Relaxed structures from a DFT study of P on B's site at the As core of the 90° Shockley partial in BAs (F-43m)

They can include metastable forms and reference structures, such as a clean host or a free molecule. Learned potentials proposed many of the starting structures, and made any amorphous part.

The defect in the dipole's cell (As288B287P), relaxed in r2SCAN:
576
Lattice="16.5858 -16.6472 0.0114 18.557 16.6472 -0.0169 0 0 13.5337" pbc="T T T"
As 17.336 -14.208 0.035
B 19.246 -13.493 0.031
As 13.271 -11.47 0.018
As 19.155 -11.422 0.02
B 15.229 -10.752 0.02
B 21.071 -10.699 0.013
As 9.276 -8.692 0.011
As 15.198 -8.668 0.016
As 21.043 -8.645 0.009
B 17.159 -7.971 0.016
As 17.18 -5.894 0.017
B 7.259 -5.172 0.009
B 13.262 -5.184 0.012
B 19.145 -5.2 0.014
As 24.985 -3.209 0.006
As 30.675 -3.246 0.013
As 7.194 -3.079 0.006
As 13.341 -3.095 0.015
As 19.226 -3.128 0.019
B 3.227 -2.429 0.032
B 15.356 -2.421 0.018
B 21.195 -2.435 0.016
As 21.347 -0.358 0.034
As 32.345 -0.396 0.042
As 15.573 -0.346 0.036
B 30.357 0.248 0.038
B 17.563 0.347 0.029
As 29.959 2.314 0.014
As 17.782 2.42 0.019
As 23.665 2.404 0.008
As 6.491 2.49 0.01
As 12.058 2.551 0.024
B 19.768 3.117 0.021
B 25.721 3.078 0.01
B 31.915 3.096 0.009
B 13.994 3.175 0.009
As 14.072 5.224 0.001
As 19.878 5.193 0.012
As 25.806 5.172 -0.001
B 27.819 5.824 0.001
B 16.016 5.898 0.005
B 21.858 5.881 0.013
As 16.054 7.956 0.003
As 21.899 7.966 0.007
B 17.995 8.656 0.004
B 23.869 8.66 0.002
As 17.984 10.725 0.005
As 23.859 10.755 0.001
B 14.121 11.357 -0.001
B 19.921 11.43 0.006
As 19.851 13.505 0.012
B 15.966 14.166 0.01
As 27.247 -0.587 0.069
As 3.011 -0.338 0.082
B 23.317 0.341 0.056
B 1.023 0.354 0.06
B 6.744 0.395 0.083
B 11.599 0.567 0.3
B 9.948 0.564 0.997
As 9.323 2.541 1.528
As 10.305 -3.011 1.593
B 26.211 0.279 1.624
B 7.363 5.973 1.642
As 14.406 -14.229 1.717
B 16.333 -13.506 1.719
As 16.235 -11.434 1.712
As 22.041 -11.393 1.695
B 12.25 -10.797 1.706
B 18.172 -10.732 1.71
As 12.234 -8.683 1.699
As 18.139 -8.66 1.706
As 23.934 -8.642 1.675
B 8.287 -7.969 1.705
B 14.21 -7.977 1.708
B 20.082 -7.958 1.702
B 25.874 -7.992 1.686
As 25.879 -5.96 1.688
As 14.23 -5.881 1.71
As 20.102 -5.893 1.703
As 8.292 -5.842 1.695
B 27.824 -5.347 1.68
B 16.214 -5.198 1.71
B 22.054 -5.207 1.694
B 10.282 -5.131 1.651
As 27.836 -3.336 1.67
As 4.251 -3.102 1.724
As 16.296 -3.118 1.717
As 22.128 -3.14 1.701
B 29.73 -2.597 1.715
B 24.084 -2.472 1.694
B 6.207 -2.365 1.735
B 12.386 -2.359 1.687
B 18.287 -2.428 1.715
As 18.474 -0.354 1.739
As 24.272 -0.4 1.706
B 20.475 0.348 1.744
B 33.261 0.336 1.722
B 14.687 0.36 1.733
As 26.717 2.316 1.67
As 14.891 2.436 1.704
As 20.721 2.418 1.72
As 3.643 2.456 1.716
B 28.863 2.953 1.689
B 16.852 3.123 1.708
B 22.744 3.095 1.727
B 5.519 3.198 1.693
B 11.173 3.305 1.684
As 28.823 5.098 1.691
As 16.958 5.193 1.699
As 22.837 5.182 1.709
As 11.2 5.309 1.687
B 13.14 5.93 1.689
B 18.918 5.891 1.701
B 24.835 5.86 1.706
As 13.161 7.965 1.684
As 18.963 7.966 1.697
As 24.867 7.968 1.696
B 15.095 8.645 1.694
B 20.921 8.665 1.697
As 15.086 10.695 1.696
As 20.913 10.747 1.698
B 17.005 11.412 1.696
B 22.867 11.458 1.696
As 16.938 13.479 1.701
B 18.847 14.197 1.702
As 18.641 16.288 1.714
As 29.532 -0.565 1.791
As 12.724 -0.287 1.771
B 3.974 0.378 1.782
As 6.04 -0.266 1.877
As 9.844 -0.238 3.031
As 27.17 -0.589 3.16
B 26.914 -2.598 3.343
B 9.406 -2.302 3.294
B 8.348 3.279 3.25
As 8.329 5.301 3.312
As 17.331 -14.206 3.415
B 19.243 -13.491 3.413
As 13.284 -11.456 3.399
As 19.152 -11.423 3.402
B 15.237 -10.747 3.401
B 21.073 -10.714 3.393
As 9.279 -8.688 3.392
As 15.204 -8.665 3.398
As 21.044 -8.655 3.391
B 11.249 -7.961 3.385
B 17.162 -7.97 3.398
B 22.978 -7.963 3.374
As 17.184 -5.894 3.398
As 22.99 -5.915 3.383
As 11.258 -5.841 3.37
B 24.935 -5.261 3.379
B 13.253 -5.166 3.401
B 19.148 -5.201 3.396
B 7.311 -5.113 3.398
As 24.971 -3.213 3.382
As 30.664 -3.23 3.416
As 13.308 -3.069 3.412
As 19.233 -3.128 3.4
As 7.302 -2.976 3.396
B 3.208 -2.431 3.409
B 15.338 -2.412 3.412
B 21.205 -2.442 3.399
As 21.425 -0.373 3.44
As 32.371 -0.384 3.416
As 2.979 -0.341 3.432
B 23.465 0.309 3.447
B 30.414 0.286 3.431
B 0.998 0.355 3.417
B 11.785 0.393 3.446
B 17.538 0.35 3.43
As 17.779 2.423 3.402
As 23.735 2.377 3.426
As 29.991 2.356 3.381
As 12.02 2.48 3.372
As 6.468 2.558 3.398
B 25.81 3.02 3.397
B 13.969 3.137 3.391
B 19.766 3.122 3.401
B 31.935 3.113 3.383
As 25.838 5.136 3.394
As 14.059 5.202 3.381
As 19.88 5.199 3.393
B 27.836 5.833 3.384
B 16.007 5.885 3.388
B 21.862 5.89 3.393
B 10.249 5.97 3.37
As 16.049 7.946 3.384
As 10.252 7.994 3.374
As 21.908 7.978 3.388
B 12.199 8.632 3.376
B 17.989 8.652 3.387
B 23.884 8.682 3.384
As 12.198 10.662 3.371
As 17.979 10.722 3.387
As 23.887 10.789 3.384
B 14.119 11.367 3.393
B 19.914 11.428 3.388
As 19.84 13.502 3.391
B 15.963 14.172 3.395
As 15.538 -0.338 3.451
B 6.926 0.563 3.697
B 8.57 0.557 4.406
As 9.187 2.524 4.929
As 27.811 -3.281 5.047
As 10.293 -3.011 5.044
B 27.552 0.299 4.95
As 26.981 2.341 5.039
B 7.37 5.958 5.028
As 14.398 -14.226 5.107
B 16.33 -13.51 5.107
As 16.232 -11.437 5.098
As 22.037 -11.386 5.093
B 12.279 -10.759 5.088
B 18.169 -10.737 5.095
As 12.251 -8.663 5.079
As 18.133 -8.666 5.091
As 23.937 -8.648 5.06
B 8.287 -7.974 5.085
B 14.22 -7.966 5.088
B 20.074 -7.97 5.085
B 25.875 -7.983 5.071
As 25.878 -5.953 5.073
As 8.292 -5.85 5.085
As 14.238 -5.879 5.087
As 20.089 -5.909 5.087
B 27.819 -5.311 5.065
B 16.22 -5.198 5.089
B 22.034 -5.235 5.08
B 10.276 -5.132 5.068
As 22.09 -3.184 5.09
As 4.231 -3.119 5.09
As 16.304 -3.121 5.092
B 24.033 -2.563 5.099
B 29.68 -2.516 5.09
B 6.166 -2.369 5.087
B 12.337 -2.353 5.125
B 18.293 -2.428 5.091
As 18.484 -0.354 5.098
As 29.519 -0.42 5.114
B 20.464 0.347 5.097
B 33.256 0.341 5.115
B 3.853 0.374 5.132
As 14.873 2.435 5.093
As 20.716 2.418 5.087
As 3.637 2.462 5.096
B 16.843 3.118 5.088
B 22.733 3.1 5.085
B 28.955 3.074 5.074
B 5.522 3.216 5.095
B 11.124 3.177 5.059
As 11.172 5.237 5.058
As 16.954 5.191 5.081
As 22.836 5.184 5.08
As 28.876 5.162 5.073
B 13.119 5.894 5.071
B 18.915 5.889 5.081
B 24.836 5.859 5.068
As 13.15 7.941 5.066
As 18.961 7.963 5.078
As 24.867 7.966 5.071
B 15.089 8.629 5.075
B 20.918 8.662 5.078
As 15.086 10.681 5.074
As 20.909 10.741 5.077
B 17.004 11.41 5.079
B 22.859 11.448 5.074
As 16.942 13.482 5.083
B 18.855 14.197 5.088
As 18.656 16.288 5.11
As 24.245 -0.547 5.223
As 5.804 -0.287 5.18
As 12.49 -0.263 5.246
B 14.565 0.367 5.153
As 8.677 -0.267 6.41
As 26.556 -0.594 6.466
B 26.845 -2.6 6.704
B 9.14 -2.331 6.669
B 25.799 3.003 6.716
B 8.345 3.259 6.663
As 25.832 5.126 6.736
As 8.32 5.288 6.716
B 10.247 5.951 6.747
As 10.252 7.985 6.749
As 12.197 10.662 6.741
As 17.333 -14.208 6.803
B 19.243 -13.495 6.799
As 13.281 -11.455 6.787
As 19.152 -11.426 6.788
B 15.235 -10.746 6.79
B 21.067 -10.705 6.781
As 9.278 -8.691 6.778
As 15.201 -8.663 6.784
As 21.037 -8.655 6.777
B 11.253 -7.974 6.768
B 17.16 -7.97 6.784
B 22.97 -7.974 6.758
As 11.271 -5.864 6.752
As 17.179 -5.894 6.784
As 22.977 -5.935 6.768
B 24.918 -5.306 6.776
B 7.26 -5.173 6.776
B 13.263 -5.182 6.778
B 19.142 -5.204 6.781
As 24.937 -3.287 6.779
As 30.665 -3.227 6.761
As 7.195 -3.079 6.773
As 13.341 -3.094 6.78
As 19.22 -3.132 6.787
B 3.228 -2.428 6.798
B 15.355 -2.42 6.782
B 21.185 -2.443 6.782
As 21.34 -0.367 6.794
As 32.336 -0.389 6.809
As 3.009 -0.338 6.848
As 15.566 -0.345 6.795
B 17.55 0.347 6.782
B 23.302 0.303 6.811
B 30.334 0.298 6.816
B 1.018 0.355 6.825
As 17.778 2.42 6.778
As 23.697 2.365 6.754
As 29.978 2.365 6.787
As 6.49 2.49 6.777
As 12.057 2.551 6.791
B 19.762 3.12 6.774
B 31.93 3.112 6.786
B 13.993 3.174 6.776
As 14.072 5.222 6.769
As 19.876 5.195 6.772
B 27.833 5.827 6.76
B 16.015 5.896 6.771
B 21.856 5.884 6.767
As 16.055 7.953 6.767
As 21.899 7.967 6.768
B 12.197 8.628 6.752
B 17.994 8.657 6.769
B 23.868 8.662 6.761
As 17.985 10.726 6.77
As 23.86 10.756 6.765
B 14.117 11.369 6.753
B 19.921 11.431 6.772
As 19.852 13.505 6.778
B 15.963 14.172 6.771
B 6.746 0.395 6.85
B 11.599 0.567 7.067
B 9.949 0.564 7.764
B 26.192 0.256 8.318
As 9.323 2.541 8.295
As 23.935 -8.642 8.444
B 27.82 -5.319 8.432
B 10.281 -5.132 8.418
As 27.828 -3.287 8.401
As 10.305 -3.011 8.361
As 26.715 2.298 8.426
B 24.833 5.853 8.434
B 7.364 5.972 8.411
As 13.161 7.966 8.449
As 24.866 7.965 8.446
As 14.405 -14.228 8.492
B 16.333 -13.507 8.492
As 16.234 -11.435 8.482
As 22.041 -11.393 8.463
B 12.248 -10.798 8.477
B 18.171 -10.733 8.479
As 12.232 -8.684 8.467
As 18.136 -8.662 8.475
B 8.286 -7.971 8.468
B 14.208 -7.978 8.477
B 20.079 -7.961 8.47
B 25.879 -7.996 8.459
As 25.883 -5.963 8.461
As 14.227 -5.883 8.477
As 20.097 -5.897 8.472
As 8.292 -5.844 8.462
B 16.21 -5.2 8.478
B 22.047 -5.215 8.462
As 4.251 -3.102 8.49
As 16.29 -3.12 8.483
As 22.114 -3.148 8.47
B 29.745 -2.584 8.465
B 24.067 -2.484 8.461
B 6.207 -2.365 8.501
B 12.386 -2.359 8.454
B 18.277 -2.429 8.479
As 29.575 -0.554 8.529
As 18.444 -0.353 8.489
As 24.213 -0.403 8.49
As 12.724 -0.287 8.538
B 20.421 0.348 8.478
B 33.253 0.337 8.487
B 3.975 0.377 8.549
B 14.688 0.36 8.498
As 14.89 2.435 8.47
As 20.705 2.418 8.465
As 3.643 2.456 8.483
B 28.861 2.952 8.465
B 16.851 3.122 8.471
B 22.731 3.098 8.45
B 5.52 3.198 8.461
B 11.174 3.305 8.452
As 28.819 5.096 8.46
As 16.957 5.193 8.464
As 22.832 5.183 8.454
As 11.201 5.309 8.454
B 13.14 5.93 8.456
B 18.917 5.891 8.463
As 18.963 7.966 8.462
B 15.095 8.645 8.454
B 20.92 8.665 8.46
As 15.086 10.695 8.451
As 20.914 10.747 8.464
B 17.005 11.411 8.459
B 22.867 11.458 8.461
As 16.939 13.478 8.462
B 18.848 14.197 8.466
As 18.639 16.286 8.479
As 6.041 -0.266 8.643
As 27.292 -0.593 9.835
As 9.845 -0.239 9.799
B 8.349 3.278 10.018
B 22.982 -7.959 10.142
As 22.996 -5.907 10.15
As 11.255 -5.845 10.138
B 24.942 -5.25 10.15
As 24.991 -3.195 10.14
B 26.935 -2.591 10.101
B 9.407 -2.302 10.061
As 12.022 2.48 10.14
B 25.722 3.062 10.109
As 14.06 5.202 10.148
As 25.806 5.163 10.133
As 8.33 5.301 10.08
B 27.817 5.822 10.144
B 21.861 5.89 10.149
B 10.25 5.969 10.139
As 16.049 7.949 10.149
As 10.254 7.994 10.143
As 21.906 7.978 10.15
B 12.197 8.638 10.136
B 23.883 8.678 10.143
As 12.196 10.674 10.128
As 23.887 10.787 10.147
B 14.125 11.356 10.147
As 17.334 -14.207 10.184
B 19.245 -13.49 10.182
As 13.273 -11.47 10.168
As 19.154 -11.422 10.17
B 15.23 -10.753 10.172
B 21.076 -10.712 10.161
As 9.273 -8.693 10.16
As 15.199 -8.671 10.167
As 21.046 -8.651 10.158
B 11.243 -7.967 10.153
B 17.159 -7.973 10.166
As 17.18 -5.897 10.166
B 13.25 -5.169 10.169
B 19.142 -5.202 10.163
B 7.311 -5.114 10.164
As 30.679 -3.253 10.163
As 13.306 -3.071 10.18
As 19.222 -3.13 10.166
As 7.302 -2.976 10.163
B 3.208 -2.433 10.174
B 15.335 -2.414 10.18
B 21.187 -2.439 10.16
As 21.335 -0.361 10.16
As 32.382 -0.396 10.191
As 2.979 -0.341 10.195
As 15.535 -0.339 10.219
B 17.532 0.35 10.196
B 23.304 0.333 10.157
B 30.421 0.255 10.185
B 1 0.354 10.183
B 11.788 0.392 10.214
As 29.97 2.314 10.151
As 17.777 2.423 10.167
As 23.661 2.398 10.16
As 6.469 2.558 10.166
B 13.971 3.137 10.158
B 19.763 3.122 10.16
B 31.92 3.099 10.16
As 19.878 5.199 10.155
B 16.009 5.885 10.154
B 17.99 8.651 10.153
As 17.98 10.721 10.153
B 19.915 11.427 10.154
As 19.84 13.501 10.157
B 15.972 14.166 10.156
B 6.926 0.563 10.464
B 8.57 0.557 11.172
P 26.237 0.205 11.746
As 9.188 2.523 11.696
As 12.233 -8.684 11.847
As 23.94 -8.643 11.828
B 25.876 -7.978 11.839
As 25.883 -5.943 11.841
B 27.824 -5.311 11.83
B 22.047 -5.216 11.845
B 10.274 -5.133 11.835
As 27.841 -3.283 11.817
As 10.292 -3.012 11.811
B 24.067 -2.512 11.846
As 26.743 2.477 11.827
B 28.902 2.964 11.843
B 11.126 3.177 11.827
As 28.824 5.111 11.84
As 11.173 5.236 11.826
As 16.956 5.192 11.85
As 22.824 5.194 11.846
B 13.12 5.896 11.835
B 18.919 5.887 11.85
B 24.822 5.87 11.835
B 7.371 5.961 11.796
As 13.15 7.945 11.829
As 18.962 7.962 11.846
As 24.861 7.972 11.837
B 15.09 8.63 11.842
B 20.92 8.658 11.845
As 15.086 10.681 11.842
As 20.908 10.739 11.844
B 17.005 11.407 11.846
B 22.86 11.445 11.841
As 14.398 -14.235 11.874
B 16.329 -13.512 11.874
As 16.231 -11.438 11.865
As 22.038 -11.384 11.86
B 12.254 -10.797 11.856
B 18.17 -10.734 11.862
As 18.136 -8.662 11.858
B 8.283 -7.975 11.852
B 14.21 -7.981 11.856
B 20.08 -7.962 11.851
As 8.29 -5.85 11.852
As 14.231 -5.887 11.854
As 20.096 -5.897 11.853
B 16.215 -5.203 11.857
As 22.105 -3.155 11.85
As 4.23 -3.121 11.857
As 16.3 -3.124 11.861
B 29.743 -2.571 11.851
B 6.165 -2.369 11.853
B 12.337 -2.354 11.893
B 18.288 -2.429 11.86
As 24.058 -0.451 11.868
As 29.555 -0.536 11.856
As 18.475 -0.353 11.871
As 5.804 -0.286 11.945
B 33.268 0.332 11.886
B 3.853 0.373 11.898
B 14.57 0.367 11.924
B 20.447 0.35 11.865
As 14.876 2.435 11.862
As 20.7 2.422 11.855
As 3.639 2.462 11.863
B 16.847 3.118 11.858
B 22.708 3.115 11.851
B 5.523 3.217 11.862
As 16.943 13.477 11.852
B 18.854 14.196 11.855
As 18.663 16.289 11.875
As 12.492 -0.263 12.015
As 8.676 -0.267 13.177
B 9.14 -2.331 13.436
B 8.345 3.259 13.429
B 11.25 -7.977 13.535
B 22.978 -7.958 13.523
As 11.27 -5.865 13.519
As 22.994 -5.91 13.533
B 24.935 -5.256 13.533
B 26.916 -2.602 13.515
As 8.32 5.288 13.482
B 10.247 5.951 13.513
As 10.251 7.985 13.514
B 12.198 8.625 13.518
As 12.2 10.657 13.51
